amorphous InGaZnO4 (cooled at 3 K/ps), In atom (bonded to 5 O; 3.28 Å from the defect) at an O vacancy holding two H (charge +2; as one H on metal and a hydroxyl; the missing O was bonded to 3 In and 1 Zn; nearest metals In at 2.1 Å, In at 2.1 Å, In at 2.6 Å, Zn at 2.7 Å and Ga at 3.2 Å) by LAK on r²SCAN geometries (remark: such values missed their lab check, which had only other elements; a learned potential made the glass) → ¹¹⁵In quadrupolar coupling constant C_Q -128 MHz